Calculated properties

r2SCAN run on YbPdSn (Pnma, no. 62) finished: occupation n_5d per Yb atom = 1.8, occupied Yb 5d band centre relative to EF = -3.23 eV, occupation n_4f per Yb atom = 13.7, occupied Yb 4f band centre relative to EF = -0.30 eV, occupation n_4d per Pd atom = 9.3, occupied Pd 4d band centre relative to EF = -3.31 eV
r2SCAN run on BaSrAgSn (F-43m, no. 216) finished: occupation n_5p per Ba atom = 6.0, occupied Ba 5p band centre relative to EF = -13.51 eV, occupation n_4d per Ag atom = 9.9, occupied Ag 4d band centre relative to EF = -4.28 eV, occupation n_5s per Sn atom = 1.7, occupied Sn 5s band centre relative to EF = -6.45 eV
r2SCAN run on AcURu2 (R-3m, no. 166) finished: occupation n_6d per Ac atom = 1.9, occupied Ac 6d band centre relative to EF = -1.61 eV, occupation n_5f per Ac atom = 0.3, occupied Ac 5f band centre relative to EF = -1.74 eV, occupation n_6d per U atom = 3.1, occupied U 6d band centre relative to EF = -2.98 eV
r2SCAN run on RuIr2Cu (P4/mmm, no. 123) finished: occupation n_4d per Ru atom = 7.1, occupied Ru 4d band centre relative to EF = -3.53 eV, occupation n_5d per Ir atom = 7.9, occupied Ir 5d band centre relative to EF = -3.41 eV, occupation n_3d per Cu atom = 9.7, occupied Cu 3d band centre relative to EF = -2.92 eV
r2SCAN run on Ni6Rh5Pt (Immm) finished: occupation n_3d per Ni atom = 8.7, occupied Ni 3d band centre relative to EF = -2.29 eV, occupation n_4d per Rh atom = 8.3, occupied Rh 4d band centre relative to EF = -2.95 eV, occupation n_5d per Pt atom = 9.0, occupied Pt 5d band centre relative to EF = -3.82 eV
r2SCAN run on Au3ZnGa2 (Pmmn, no. 59) finished: occupation n_5d per Au atom = 9.6, occupied Au 5d band centre relative to EF = -5.16 eV, occupation n_3d per Zn atom = 10, occupied Zn 3d band centre relative to EF = -7.64 eV, occupation n_4s per Ga atom = 1.4, occupied Ga 4s band centre relative to EF = -6.47 eV
r2SCAN run on Sc7BCl12 (R3, no. 146) finished: occupation n_3d per Sc atom = 1.6, normalized first moment of the occupied Sc 3d projected density of states about the VBM = -3.08 eV, occupation n_2p per B atom = 2.8, normalized first moment of the occupied B 2p projected density of states about the VBM = -1.84 eV, occupation n_3p per Cl atom = 5.5, normalized first moment of the occupied Cl 3p projected density of states about the VBM = -5.68 eV
r2SCAN run on La3RhGa3Si2 (P-62m, no. 189) finished: occupation n_4s per Ga atom = 1.1, occupied Ga 4s band centre relative to EF = -6.50 eV, occupation n_4p per Ga atom = 2.0, occupied Ga 4p band centre relative to EF = -3.03 eV, occupation n_3p per Si atom = 2.8, occupied Si 3p band centre relative to EF = -2.25 eV
r2SCAN run on ScRuSb2 (P4/nmm, no. 129) finished: occupation n_5p per Sb atom = 3.4, occupied Sb 5p band centre relative to EF = -3.60 eV
r2SCAN run on Cu4Ag3 (C2/m, no. 12) finished: occupation n_3d per Cu atom = 9.8, occupied Cu 3d band centre relative to EF = -2.78 eV, occupation n_4d per Ag atom = 9.9, occupied Ag 4d band centre relative to EF = -4.98 eV
r2SCAN run on Ca3MgCu3 (P21/m, no. 11) finished: occupation n_3d per Cu atom = 9.9, occupied Cu 3d band centre relative to EF = -3.12 eV
r2SCAN run on TmPd2Si (Pnma, no. 62) finished: occupation n_5d per Tm atom = 2.0, occupied Tm 5d band centre relative to EF = -3.01 eV, occupation n_4d per Pd atom = 9.3, occupied Pd 4d band centre relative to EF = -3.82 eV, occupation n_3p per Si atom = 3.0, occupied Si 3p band centre relative to EF = -3.73 eV
r2SCAN run on La3Pt2Ga3 (P-62m, no. 189) finished: occupation n_4s per Ga atom = 1.2, occupied Ga 4s band centre relative to EF = -5.77 eV, occupation n_4p per Ga atom = 2.0, occupied Ga 4p band centre relative to EF = -2.05 eV
r2SCAN+rVV10 run on Tl6In3Br14 (P3, no. 143) finished: occupation n_4p per Br atom = 5.3, normalized first moment of the occupied Br 4p projected density of states about the VBM = -3.43 eV
r2SCAN run on Ti3InN (Pm-3m, no. 221) finished: occupation n_2p per N atom = 4.2, occupied N 2p band centre relative to EF = -5.44 eV
r2SCAN run on Ti6CBi (R-3m, no. 166) finished: occupation n_6p per Bi atom = 3.8, occupied Bi 6p band centre relative to EF = -4.01 eV